Computed values

[LAK on r2SCAN geometries] reduced-density amorphous InGaZnO4 (ρ = 4.75 g cm⁻³), In atom (bonded to 5 O; 3.58 Å from the defect) at an O vacancy (charge +2; the missing O was bonded to 1 In, 1 Ga and 1 Zn; nearest metals Zn at 2.3 Å, In at 3.3 Å, Ga at 3.3 Å and In at 3.6 Å) (remark: such values missed their lab check, which had only other elements; a learned potential made the glass): ¹¹⁵In quadrupolar coupling constant C_Q = 126 MHz